| compound | space group | case | theory | electronic density of states near the Fermi level (within about 0.2 eV) [states/eV per atom] |
|---|---|---|---|---|
| Pt1 Zn3 (100) | #59 | 8.7 Å film | OFR2 | 0.330 |
| Au1 Hf1 In1 (110) | #139 | 4.8 Å film | SOGGA | 0.880 |